Calculated properties

Within PBEsol+DMFT, Hf3NbCN2 [Imm2] is found to have a largest lasting moment of a d shell in the paramagnet of 0.080 μB, a largest instantaneous moment of a d shell of 1.661 μB and a mass enhancement of the quasiparticles of 1.027.